one Fe atom on free-standing graphene with a single C vacancy, at the transition state for passing through by r2SCAN+rVV10 (remark: the spin state depends on the k-mesh; an electronic state is unsure) => μ_Fe (Hirshfeld) 1.19 μ_B, total magnetic moment 1 μ_B